First-principles data

At the r²SCAN+rVV10 level, Pt(MeCp)Me3 adsorbed on hydroxylated bixbyite In2O3(111), with 3.4 bridging OH per nm² (coverage 0.56 per nm², intact) shows a slab deformation energy of 0.07 eV, an adsorbate strain energy (distortion/interaction analysis) of 0.04 eV, an adsorbate-surface interaction energy relative to the deformed fragments of -1.12 eV and a dispersion component of the adsorption energy from the nonlocal correlation functional of -0.58 eV.
At the r²SCAN+rVV10 level, SiH3(NMe2) adsorbed on AlN(10-10), with one F on each top Al and one H on each top N (coverage 1.08 per nm², intact) shows a slab deformation energy of 0.01 eV, an adsorbate strain energy (distortion/interaction analysis) of 0.03 eV, an adsorbate-surface interaction energy relative to the deformed fragments of -0.57 eV and a dispersion component of the adsorption energy from the nonlocal correlation functional of -0.29 eV.
According to r²SCAN+rVV10, fluorinated α-Al₂O₃(11̄02) (8.2 nm⁻² terminal F, 8.2 nm⁻² bridging F) with adsorbed BCl₃ (coverage 0.82 per nm², intact) (remark: the surface is metastable, as it has a lower form; a bond of the surface opens) has a slab deformation energy of 0.80 eV, an adsorbate strain energy (distortion/interaction analysis) of 0.14 eV, an adsorbate-surface interaction energy relative to the deformed fragments of -1.65 eV, a dispersion component of the adsorption energy from the nonlocal correlation functional of -0.28 eV, a ZPE change on adsorption of 0.03 eV and a largest harmonic wavenumber of the adsorbed species of 1075 1/cm.
According to r²SCAN+rVV10, SiHMe3 adsorbed on Ge(100)-(2×1), with one OH and one H on each dimer, and every OH on the same side of the row (coverage 0.78 per nm², intact) (remark: at best metastable, as a reacted form is lower in r2SCAN+rVV10) has a slab deformation energy of 0.04 eV, an adsorbate strain energy (distortion/interaction analysis) of 0.01 eV, an adsorbate-surface interaction energy relative to the deformed fragments of -0.46 eV and a dispersion component of the adsorption energy from the nonlocal correlation functional of -0.27 eV.